With SCAN, we obtain for Al8C3Si2Ge [Cm] (remark: doubtful: it includes the strain energy of another functional's geometry) a formation energy referenced to the Cm phases of Al8C3Si3 and Al8C3Ge3 of -2.966 meV per atom.